Calculated properties

With r2SCAN meta-GGA, we obtain for zinc substituting for zirconium (Zn_Zr) in triclinic ordered Hf0.5Zr0.5O2 [P-1, no. 2] (atomically ordered alloy) a minimum Zn–O interatomic distance in charge state 0 of 2.00 angstrom, a Zn off-site displacement, q = 0 of 0.30 angstrom, a minimum Zn–O interatomic distance in charge state -1 of 2.00 angstrom and a Zn off-site displacement, q = -1 of 0.22 angstrom. With r2SCAN meta-GGA, we obtain for interstitial Zn in alpha-quartz GeO2 [P3121] a minimum Zn–O interatomic distance in charge state +2 of 1.97 angstrom and a minimum Zn–O interatomic distance in charge state 0 of 1.83 angstrom.